Simulation summary

- GaCuSi2As4 (space group I-4): DFT (r2SCAN) ion-clamped dielectric constant (r²SCAN) 13.48